DFT results

Calculations on the dissociation of adsorbed HCOOH into adsorbed HCOO and H on Ru(10-15) at an EtCp precoverage of 1.8 nm⁻² (1.69 nm² cell) with r2SCAN+rVV10//rev-vdW-DF2 (remark: the same calculation in rev-vdW-DF2 missed its lab check on clean surfaces' barriers; any barrier to entering the layer is left out) yield an E_TS relative to the gas-phase reactant of -0.99 eV.